Simulation summary

With RPBE, we obtain for Mo₂GaC MAX phase (compare: mixture) a RPBE equilibrium volume of 13.65 Å³ per atom and a ΔE_f (RPBE) of -0.107 eV per atom.
Calculations on Sr2CoTeO6 (P21/c) with r²SCAN+U yield a volumetric mass density of 6.02 g/cm3 and an energy relative to competing phases of -46 meV atom⁻¹.
Calculations on PdZr₂O₅ (Cmmm) with r²SCAN yield a volumetric mass density of 5.19 g/cm3, an energy relative to competing phases of 182 meV atom⁻¹ and a cohesive energy (E_coh) of 6.47 eV per atom.
With HSEsol, we obtain for K₂PdCl₅ (P4/mmm) a volumetric mass density of 2.67 g/cm3.
Calculations on In₂ZrI₆ (P2₁/c) with r²SCAN yield a cell volume per atom of 41.6 Å³ per atom.
With PBE, we obtain for MnV₂O₆ (I4₁22) a ΔE_f of -2.14 eV per atom. In the lab, MnV2O6 (C2/m) shows a formation enthalpy of -477.9 kcal/mol (298 K, calorimetry).
Calculations on RuPtBe₂ (Fm3̄m) with r²SCAN yield a ΔE_f of -0.53 eV per atom.
With r²SCAN linear response, Monte Carlo, we obtain for Li3Cu3O4 (Cmmm) a linear-response Néel temperature T_N of 220 K.